Formula; Symmetry; System; Method; Electron affinity [eV]
Cl₂KTl(11-20) slab; R3m, No. 160; thickness t = 4.3 Å; HSE06; 1.44
FGeSr(11-20) slab; R-3m, No. 166; thickness t = 4.1 Å; r2SCAN; 2.63